DFT results

The reaction C11H19O2* + H* → Hthd at a full inhibitor layer of 2,2,6,6-tetramethyl-3,5-heptanedione (enol) (bound by Hthd + OH* → C11H19O2* + H2O; 1.8 per nm²) on amorphous Al2O3 with 7.2 OH/nm² (slab cell with a surface area of 1.11 nm²) was studied in r²SCAN+rVV10 (remark: crowded by its periodic images; one patch of a glass that a learned potential made; the slab has a lower form), where its d_TS(H–O) of the bond formed in the reaction equals 0.98 Å, its O–H separation at the saddle point for the bond that breaks equals 2.29 Å, its O-Al interatomic distance at the TS geometry (shorter of two bonds broken in the reaction) equals 1.86 Å, its oxygen–aluminum distance in the transition state for the longer of the two such bonds broken in the reaction equals 3.34 Å, its lower bound on the saddle-point imaginary frequency equals 137 cm^-1 and its ΔE_ZPE‡ equals 0.00 eV.
The reaction C4H12NOSi* + H* → C4H13NOSi at a full inhibitor layer of bis(dimethylamino)dimethylsilane (bound by SiMe2(NMe2)2 + H* → SiC4H12N* + C2H7N; 2.1 per nm²) on amorphous SiO2 with 4.1 OH/nm² (slab cell with a surface area of 1.45 nm²) was studied in r²SCAN+rVV10 (remark: one patch of a glass that a learned potential made; the slab has a lower form), where its d_TS(H–O) of the bond formed in the reaction equals 1.03 Å, its d_TS(O–Si) of the bond formed in the reaction equals 2.05 Å, its O–H separation at the saddle point for the bond that breaks equals 1.53 Å, its O–Si separation at the saddle point for the bond that breaks equals 1.76 Å, its lower bound on the saddle-point imaginary frequency equals 238 cm^-1 and its ΔE_ZPE‡ equals -0.05 eV.
The reaction C2H5* → C2H4 + H* at a full inhibitor layer of iodoethane (bound by EtI → C2H5* + I*; 1.7 per nm²) on amorphous HfO2 with 6.7 OH/nm² (slab cell with a surface area of 1.19 nm²) was studied in r²SCAN+rVV10 (remark: one patch of a glass that a learned potential made), where its d_TS(H–O) of the bond formed in the reaction equals 1.34 Å, its O–C separation at the saddle point for the bond that breaks equals 2.17 Å, its C–H separation at the saddle point for the bond that breaks equals 1.29 Å, its lower bound on the saddle-point imaginary frequency equals 810 cm^-1 and its ΔE_ZPE‡ equals -0.13 eV.